Computed values

- cubic Li$_{15}$Au$_{4}$ [I$\bar{4}$3d]: r²SCAN L* 93, CIELAB a* -1, b* -4, CIELAB chroma C* 4
- monoclinic In$_{2}$CrF$_{5}$ [C2/m]: r2SCAN+U+rVV10 shifted to the HSE06 gap b-axis refractive index at 589 nm 2.00, n (λ = 589 nm, E at 12° to c) 2.15, index of refraction at 589 nm along a principal axis tilted 22° from a 2.29
- monoclinic Ta$_{4}$Pd$_{3}$Te$_{16}$ [C2/m]: r2SCAN+rVV10 L* 73, CIELAB a* 2, b* 3, CIELAB chroma C* 4
- triclinic CsMoH$_{2}$Cl$_{8}$ [P$\bar{1}$]: r2SCAN+U+rVV10 separation of the two highest valence bands in the VBM spin channel 0.35 eV
- monoclinic C$_{14}$H$_{9}$F$_{5}$N$_{2}$O$_{2}$ [P2$_{1}$]: r2SCAN+rVV10 2p orbital population per N atom (occupied states) 4.1, occupied N 2p band center relative to the valence band maximum -4.89 eV, 2p orbital population per F atom (occupied states) 5.2, occupied F 2p band center relative to the valence band maximum -6.10 eV
- orthorhombic potassium heptafluorotantalate [Pnma]: r2SCAN + SOC r2SCAN band gap with spin-orbit coupling 6.33 eV
- tetragonal Ni$_{2}$PtZn$_{4}$ [I4/mmm]: r²SCAN spectral width of the hyperbolic regime 0.00 eV, average interband ε₂ between 800 and 2500 nm 34
- tetragonal Sr$_{2}$Sn$_{3}$ [P4/mbm], 119Sn Mössbauer spectrum: r²SCAN mean IS (vs. CaSnO$_{3}$ or SnO$_{2}$) 2.29 mm/s
- rhombohedral CaRuF$_{6}$ [R$\bar{3}$]: r²SCAN ⟨V$_{Bader}$⟩(Ca) 12.0 Å³, ⟨V$_{Bader}$⟩(Ru) 10.5 Å³, ⟨V$_{Bader}$⟩(F) 16.0 Å³
- monoclinic FrCrP$_{2}$S$_{7}$ [C2]: r2SCAN+rVV10 density of states effective mass for electrons 7.5 m_e, 300 K effective density of conduction-band states N$_{C}$ 5.1e+20 per cm³, energy offset of the next same-spin conduction band 0.01 eV, hole effective mass m$_{h}$* 5.3 m_e, valence-band density-of-states effective mass 5.7 m_e, hole effective density of states (Nv) at 300 K 3.4e+20 per cm³
- monoclinic Au4CuMg [C2/m, monoclinic]: r²SCAN 450 nm reflectance 54 %, 550 nm reflectance 69 %, 633 nm reflectance 79 %, 650 nm reflectance 80 %
- rhombohedral Y$_{2}$PtZn$_{16}$ [R3m]: r²SCAN ⟨V$_{Bader}$⟩(Y) 16.3 Å³, ⟨V$_{Bader}$⟩(Pt) 21.5 Å³, ⟨V$_{Bader}$⟩(Zn) 15.0 Å³
- monoclinic BaAg$_{2}$Se$_{2}$ [C2/c]: r2SCAN+rVV10 effective mass of electrons 0.27 m_e
- triclinic C$_{13}$H$_{18}$N$_{2}$O$_{2}$S [P$\bar{1}$]: r2SCAN+rVV10 heat of formation -0.15 eV/atom
- cubic Fr$_{2}$LiTlCl$_{6}$ [Fm$\bar{3}$m]: r2SCAN+rVV10 density of states effective mass for electrons 0.48 m_e, 300 K effective density of conduction-band states N$_{C}$ 8.3e+18 per cm³, energy separation to the next conduction band 4.59 eV, hole effective mass m$_{h}$* 2.8 m_e, valence-band density-of-states effective mass 10 m_e, hole effective density of states (Nv) at 300 K 7.9e+20 per cm³
- trigonal TlPbLaBr$_{6}$ [P$\bar{3}$1c]: r2SCAN+rVV10 heat of formation -1.52 eV/atom
- orthorhombic BaSrPd$_{2}$In$_{4}$ [Amm2]: r²SCAN mean Bader effective charge Q$_{B}$ of Ba 1.19 e, mean Bader effective charge Q$_{B}$ of Sr 1.37 e, mean Bader effective charge Q$_{B}$ of Pd -1.03 e, mean Bader effective charge Q$_{B}$ of In -0.13 e
- Ba3Al2Se6 [C2/c]: r2SCAN+rVV10 bulk modulus K 34 GPa
- Sc8CO3N3 [R-3m]: r²SCAN density of states at the Fermi level 0.31 per eV per atom
- monoclinic BiMgCrO$_{5}$ [P2$_{1}$/c]: r2SCAN+U mean Bader effective charge Q$_{B}$ of Bi 1.97 e, mean Bader effective charge Q$_{B}$ of Mg 1.77 e, mean Bader effective charge Q$_{B}$ of Cr 2.11 e, mean Bader effective charge Q$_{B}$ of O -1.17 e
- Na5Li3Br8 [R-3m]: r2SCAN shifted to the HSE06 gap absorption threshold for vertical transitions at α = 1 μm⁻¹ 5.61 eV, theoretical offset of the absorption onset above the band gap 0.01 eV, absorption threshold for vertical transitions at α = 10 μm⁻¹ 6.30 eV, α$_{dir}$(589 nm) 0.00 per μm, ideal solar cell efficiency for a 0.5 μm thick absorber with direct absorption only 0.0 %
- SrPt3In2 [P6/mmm]: r²SCAN density of states at the Fermi level 0.27 per eV per atom
- tetragonal Ba$_{2}$MgAg$_{4}$Zn$_{3}$ [P$\bar{4}$m2]: r²SCAN 450 nm reflectance 73 %, 550 nm reflectance 76 %, 633 nm reflectance 72 %, 650 nm reflectance 71 %
- monoclinic KLiZn$_{2}$Cl$_{6}$ [C2/c]: r2SCAN + SOC spin splitting of the valence band 0.00 meV, valence-band linear Rashba/Dresselhaus spin-splitting coefficient 0.00 eV Å, spin-orbit-induced spin splitting in the conduction band 0.00 meV, linear spin-splitting coefficient of the conduction band 0.00 eV Å
- orthorhombic K$_{2}$Ir(NH$_{3}$)Cl$_{5}$ [Pnma]: r²SCAN cell volume per atom 20.1 Å³/atom
- monoclinic C$_{2}$H$_{6}$BaN$_{8}$O$_{4}$ [C2/c]: r2SCAN+rVV10 energy offset between the first and second valence bands 0.00 eV
- rhombohedral Y$_{3}$TiFe$_{8}$ [R3m]: r²SCAN heat of formation -0.02 eV/atom
- Mn2FeSnO6 [P1]: HSE theoretical direct band gap 1.89 eV, theoretical SOC-corrected band gap 1.73 eV
- monoclinic Ba$_{2}$Cd(OH)$_{6}$ [P2$_{1}$/c]: r²SCAN ⟨V$_{Bader}$⟩(Ba) 23.6 Å³, ⟨V$_{Bader}$⟩(Cd) 14.6 Å³, ⟨V$_{Bader}$⟩(O) 15.9 Å³, ⟨V$_{Bader}$⟩(H) 2.3 Å³
- tetragonal La$_{2}$TcO$_{5}$ [I4/m]: r²SCAN energy above the ground-state hull 0.0 meV per atom, atomization energy per atom 6.55 eV/atom, mass per unit volume 6.34 g/cm^3
- tetragonal Sr$_{2}$Ga$_{3}$Al$_{4}$Si [P$\bar{4}$m2]: r²SCAN ε$_{2}$^inter(0.5 eV) 33, ε$_{2}$^inter(0.75 eV) 20, ε$_{2}$^inter(1 eV) 18, ε$_{2}$^inter(1.25 eV) 17, ε$_{2}$^inter(1.5 eV) 18, ε$_{2}$^inter(2 eV) 28
- orthorhombic Tb$_{2}$SnS$_{5}$ [Pbam]: r²SCAN K/G 1.76, longitudinal speed of sound 5.04 km/s, shear-wave speed c$_{s}$ 2.86 km/s, average sound velocity 3.18 km/s, Debye temperature θ$_{D}$ 344 K, amorphous limit of the lattice thermal conductivity 0.79 W m⁻¹ K⁻¹